Computed values

1. Sc₃Zr intermetallic [P4/mmm], (110) facet, 6.8 Å film: r2SCAN+SOC density of states within about 0.2 eV of the Fermi level 2.067 states/eV per atom